Computed values

compound & theory & shortest Ti-N distance (adsorbate Ti, surface N) [Å] & shortest Ti(adsorbate)–Ti(surface) bond length [Å] & shortest Br-Ti distance (adsorbate Br, surface Ti) [Å] & shortest N-Ti distance (adsorbate N, surface Ti) [Å] & r_max(Ti–Br), adsorbate-internal bonds [Å] & d(Ti–N) in the adsorbate [Å] \\
\hline
Ti(NH)Br4 on the mixed nitrogen/titanium-terminated TiN (100) surface & rev-vdW-DF2 & 2.24 & 2.96 & 2.59 & 1.96 & 2.79 & 1.85 \\